{"formula": "ZrPN₃", "sg": "Amm2, #38", "xc": "PET-MAD-S 1.6 (machine-learned potential)", "bulk modulus [GPa]": 178}